DFT results

1. MnSi2 (manganese silicide) (space group I4/mcm, No. 140): DFT-LDA incompressibility 203 GPa
2. Ni2AgSn2 intermetallic (space group P3m1, No. 156): DFT (PBEsol) mean density of states in a window of roughly ±0.2 eV centred on E_F 0.365 states/eV per atom
3. InS (indium sulfide) (space group P-6m2, No. 187): r2SCAN+rVV10 enthalpy of formation -0.75 eV/atom [experiment: InS (Pnnm): formation enthalpy = -138.1 kJ/mol (298.15 K)]
4. B1-MoN: DFT (PBEsol) crystal density 9.221 g cm⁻³, average nearest-neighbour interatomic distance 2.147 Å, lattice constant a 4.295 Å, average nearest-neighbor distance at the 6-coordinate Mo site 2.147 Å [experiment: MoN (B1 (NaCl type), Fm-3m): a = 4.212 Å (film, reactive rf sputtered); MoN (hexagonal): density = 9.18 g/cm³ (theoretical (full) density)]
5. TiW3 intermetallic (space group P2/m, No. 10), +1.5% uniaxial strain along [001]: EAM (force field) E_strain 3.381 meV per atom, σ_uniaxial (tensile > 0) 4.401 GPa
6. AgBiOTe (space group P4/nmm), +3.38% shear strain between [100] and [001]: PET-OMAD-S (machine-learned potential) E_strain 2.209 meV per atom, τ_shear 0.979 GPa
7. Ag2PbGeTe4 (space group Ama2), -2.4% biaxial strain in the (001) plane: DFT (PBEsol) E_strain 4.914 meV per atom, half-trace of the in-plane stress tensor (compression negative) -1.032 GPa
8. Nb2ZrTiO8 (niobium zirconium titanium oxide) (space group Pmm2, No. 25): DFT (PBEsol) atomic volume 10.4 Å³ per atom
9. CdZn4Se5 (space group I-4m2), -1% uniaxial strain along [001]: Stillinger-Weber (force field) E_strain 0.475 meV per atom, σ_uniaxial (tensile > 0) -0.633 GPa
10. tetragonal PbTiO3, +1.6% biaxial strain in the (110) plane: DFT-LDA direction-averaged hole mass m_h (harmonic mean) 0.456 m_0, E_strain 4.228 meV per atom, half-trace of the in-plane stress tensor (compression negative) 3.417 GPa
11. Bi2 Ge1 S1 Te3, two-dimensional crystal: DFT-LDA direction-averaged hole mass m_h (harmonic mean) 0.440 m_0
12. Fe12Pt3Pd (space group I4/mmm): AM05 magnetic moment 2.03 μB per atom
13. Cd1 S1 Se1 Zn1 (space group P3m1, No. 156): DFT (PBE) crystal density 4.866 g cm⁻³, average nearest-neighbour interatomic distance 2.482 Å, lattice constant a 4.085 Å, unit-cell edge length c 6.819 Å, average nearest-neighbor distance at the 4-coordinate Zn site 2.459 Å
14. Ba2PbSn3O9 (barium lead tin oxide) (space group P4/mmm, No. 123), at 5 GPa: DFT (PBE) atomic volume 13.9 Å³ per atom
15. GeSi3C4 (space group P3m1), -0.75% uniaxial strain along [0001]: GLLB-SC electron effective mass m* 0.37 m_0
16. Tl2ClI (space group Amm2), -3% uniaxial strain along [100]: MACE-MPA-0 (machine-learned potential) atomic volume 39.1 Å³ per atom
17. AuAl intermetallic (space group P2_1/m, No. 11): PBE+D4 mean density of states in a window of roughly ±0.2 eV centred on E_F 0.275 states/eV per atom
18. Hf2NbMoN4 (hafnium niobium molybdenum nitride) (space group P3m1, No. 156): DFT-LDA mean density of states in a window of roughly ±0.2 eV centred on E_F 0.433 states/eV per atom
19. CdZnSe2 (cadmium zinc selenide) (space group I-42d, No. 122): MACE-MPA-0 (machine-learned potential) elastic modulus C44 27.05 GPa, VRH Poisson's ratio 0.330, isotropic aggregate V_P 3.694 km/s, transverse sound velocity v_t of the polycrystalline aggregate 1.862 km/s, elastic Debye temperature θ_D 207.8 K
20. C1 O1 Tl2 (space group P3m1, No. 156): SevenNet-l3i5 (machine-learned potential) atomic volume 18.9 Å³ per atom
21. Sb1 Se3 (space group P4/mmm, No. 123), +3.6% shear strain between [001] and [100]: DFT (r2SCAN) (remark: without LO-TO splitting) highest phonon wavenumber at q = 0 (without LO–TO splitting) 117 1/cm
22. Bi5Sb3 (bismuth antimonide) (space group R3m, No. 160): DFT-LDA elastic modulus C44 24.18 GPa, VRH Poisson's ratio 0.286, isotropic aggregate V_P 2.865 km/s, transverse sound velocity v_t of the polycrystalline aggregate 1.569 km/s, elastic Debye temperature θ_D 163.8 K
23. Mo2SeTe3 (space group P3m1), +1% uniaxial strain along [0001]: rVV10 lattice constant a 3.534 Å, unit-cell edge length c 14.09 Å, crystal density 7.125 g cm⁻³, average nearest-neighbour interatomic distance 2.705 Å, shortest Se nearest-neighbour distance 2.602 Å, longest Se–neighbour distance in the first coordination sphere 2.602 Å
24. Ti4MoN5 (titanium molybdenum nitride) (space group C2/m, No. 12): PET-OMAD-S (machine-learned potential) atomic volume 9.4 Å³ per atom